initially unpassivated InP(110) with iodine adsorbed to an areal density of 8.2 atoms/nm², removal of one surface atom as PI3(g), simulation cell with a 1.47 nm² cross-section parallel to the surface; rev-vdW-DF2//r2SCAN+rVV10 (remark: not checked against measurements; a rebuilt layer, which a real surface needn't reach; an upper bound); ΔE_removal at the most favorable site found, with any ligands drawn from the surface 3.24 eV
clean SrO-terminated tetragonal SrTiO3(001) surface after substitution of 0.8 O nm⁻² by 2 F each, removal of one surface atom as SrF2(g), simulation cell with a 1.21 nm² cross-section parallel to the surface; RPBE//r2SCAN+rVV10 (remark: not checked against measurements; an upper bound); ΔE_removal at the most favorable site found, with any ligands drawn from the surface 3.98 eV
NbN(100), initially unterminated, after 2.6 N/nm² were exchanged for 3 Cl each, removal of one surface atom as NbCl(g), simulation cell with a 0.78 nm² cross-section parallel to the surface; rev-vdW-DF2//r2SCAN+rVV10 (remark: not checked against measurements; an upper bound); ΔE_removal at the most favorable site found, with any ligands drawn from the surface 7.80 eV
Ge(111):H, one H on each top Ge atom, after substituting Br for 7.2 H per nm², removal of one surface atom as GeBr4(g), simulation cell with a 1.25 nm² cross-section parallel to the surface; rev-vdW-DF2//r2SCAN+rVV10 (remark: not checked against measurements; an upper bound); ΔE_removal at the most favorable site found, with any ligands drawn from the surface 3.98 eV